crystal, space group, case, method, remark, result
orthorhombic Sc2ZrN3 (scandium zirconium nitride), "Immm, orthorhombic", -, DFT (PBEsol), without LO-TO splitting, top zone-centre optical mode 556 cm^-1
orthorhombic Sr5BaSi2O10, "Fmm2, orthorhombic", (001) plane strained biaxially by -3.6%, DFT (PBEsol), -, V/N 14.0 Å^3/atom